4H-SiC, H interstitial, 4H polytype, charge state +1, point group Cs by PBEsol at r2SCAN's lattice => H–C bond length at the defect 1.134 Å
cubic diamond (C), complex formed by Mg at a substitutional site and the H interstitial, Cs configuration, almost trigonal C3v, q = +1 by RPBE at r2SCAN's lattice => H–C bond length at the defect 1.018 Å
cubic InP (F-43m), complex formed by C incorporated on the P sublattice and the H interstitial, defect charge 0, point group C3v by r2SCAN => H–C bond length at the defect (64-site supercell, single k-point) 1.110 Å, total spin magnetic moment 0 μB